Computed values

compound; symmetry; system; method; remark; result
monoclinic ZrTiO4Br4; C2; -; r²SCAN+D3(BJ); -; lowest optical phonon at the zone centre (negative if imaginary) 69.46 cm⁻¹
tetragonal BaSrSn; P4/nmm; -; PET-OMat-S (machine-learned potential); -; formation energy -0.60 eV per atom
rhombohedral RbLi2P; R-3m; -; PBEsol; -; "hole mass (harmonic mean over directions) 0.404 m_e; shear modulus (Hill average) 15.87 GPa; Young's modulus (Hill average) 38.76 GPa; elastic constant C11 78.98 GPa; elastic constant C12 12.22 GPa"
ScAl2B6; P6/mmm; -; LDA; -; density of states within about 0.2 eV of the Fermi level 0.184 states/eV per atom
tetragonal calcium tungsten oxide (CaWO4); I41/a; +0.75% shear, axes [001] and [110]; DD-r²SCANH; doubtful: the cell may not be fully relaxed; computed smallest direct gap 7.022 eV
tetragonal TiTaN; P4/mmm; -; PBEsol; -; "resistivity times mean free path, ρλ (in the basal plane) 12.63 10⁻¹⁶ Ω m²; resistivity times mean free path, ρλ (along c) 14.47 10⁻¹⁶ Ω m²"
Rb2TeS2F4; C2/m; -; PBEsol; -; "shear modulus (Hill average) 4.25 GPa; Young's modulus (Hill average) 11.15 GPa; highest zone-centre vibration of the computed cell 461.6 cm⁻¹; Poisson's ratio (Hill average) 0.311; longitudinal speed of sound in a polycrystal 2.092 km/s; transverse speed of sound in a polycrystal 1.095 km/s"
monoclinic MgPtZn; Pm; -; PBEsol; -; "density of states within about 0.2 eV of the Fermi level 0.305 states/eV per atom; shear modulus (Hill average) 43.44 GPa; Young's modulus (Hill average) 116.4 GPa; Drude plasma energy (mean over directions) 6.183 eV; resistivity times mean free path, ρλ (mean over directions) 11.27 10⁻¹⁶ Ω m²; Poisson's ratio (Hill average) 0.340"